DFT results

SnGe$_3$C$_4$ in Cm by PET-OMat-S (machine-learned potential) => energy of mixing ΔE$_{mix}$ (reference states: GeC and SnC, both in space group Cmmm) 30.16 meV atom⁻¹